tetragonal Tl2MnSnTe4 (space group I-42m) was studied in WC, where its net spin moment equals 0.00 Bohr magnetons per atom.

Within DFT (r2SCAN), CsRbVF2Br4 (space group I-4m2) is found to have a net spin moment of 0.11 Bohr magnetons per atom.

Within WC, cubic TiCoNiAl (space group F-43m) (remark: doubtful) is found to have a net spin moment of 0.19 Bohr magnetons per atom.

Within DFT (PBEsol), triclinic TiAgF6 (space group P-1) is found to have a net spin moment of 0.12 Bohr magnetons per atom.

hexagonal Mn2Ge (space group P-62m) was studied in DFT (PBEsol), where its net spin moment equals 1.85 Bohr magnetons per atom.

Within DFT (r2SCAN), cubic LaNi4Ag (space group F-43m) (at the lattice parameters of LaPt4Ag) is found to have a net spin moment of 0.27 Bohr magnetons per atom.

Within DFT (r2SCAN), MnRu4Sn3 (space group I4/mmm) is found to have a net spin moment of 0.00 Bohr magnetons per atom.

Within SCAN+rVV10, tetragonal Co4Pd4Pt5 (space group I4/m) is found to have a net spin moment of 0.82 Bohr magnetons per atom.

tetragonal Fe5Co3PtNi (space group P4mm) (under uniaxial strain of -1.5% in the [110] direction) was studied in DFT (PBEsol), where its net spin moment equals 1.93 Bohr magnetons per atom.

Within OFR2, WCo7 (space group Fm-3m) (on the lattice of WCu7) is found to have a net spin moment of 1.06 Bohr magnetons per atom.

cubic perovskite PbVO3 was studied in DFT (PBEsol), where its net spin moment equals 0.07 Bohr magnetons per atom.

orthorhombic Ca2MnO3 (space group Immm) was studied in LMBJ, where its net spin moment equals 0.00 Bohr magnetons per atom.

Within TM, tetragonal Co2PtNiN (space group P4/mmm) (pressure: 10 GPa) is found to have a net spin moment of 0.78 Bohr magnetons per atom.

Within PBEsol+SOC, HgMnSeTe (space group P-4m2) (remark: not the ground state) is found to have a net spin moment of 1.24 Bohr magnetons per atom.

VSn2S5Se (space group P3m1) was studied in rev-vdW-DF2, where its net spin moment equals 0.11 Bohr magnetons per atom.

Within DFT (PBEsol), triclinic Pt7Ni4 (space group P-1) (-1% equibiaxial strain in (010)) is found to have a net spin moment of 0.40 Bohr magnetons per atom.

Within MS-B86bl, monoclinic MnPt10 (space group C2/m) is found to have a net spin moment of 0.41 Bohr magnetons per atom.

Within DFT (r2SCAN), orthorhombic FeNi2B (space group Pnma) ((001) biaxial strain, ε∥ = +1.5%, ε⊥ = 0) is found to have a net spin moment of 0.80 Bohr magnetons per atom.

Na2FeGeS4 (space group C2) (spins parallel) was studied in SOGGA, where its net spin moment equals 0.50 Bohr magnetons per atom.

Y2CoNi4Si3 (space group P-4m2) (at 4 GPa) was studied in DFT (PBEsol), where its net spin moment equals 0.20 Bohr magnetons per atom.

tetragonal Ti2MnAu2CoAl2 (space group P-4m2) was studied in N12, where its net spin moment equals 0.07 Bohr magnetons per atom.

Within DFT (r2SCAN), tetragonal MgNi6Ga (space group P4/mmm) (at the lattice parameters of MgPt6Ga) is found to have a net spin moment of 0.32 Bohr magnetons per atom.

monoclinic BaMnSb2O8 (space group C2/m) (spiral order, spins rotating in 120° steps) was studied in DFT-LDA, where its net spin moment equals 0.00 Bohr magnetons per atom.

LaMn2Sn2 (space group I4/mmm) was studied in DFT-LDA (remark: not the ground state), where its net spin moment equals 1.26 Bohr magnetons per atom.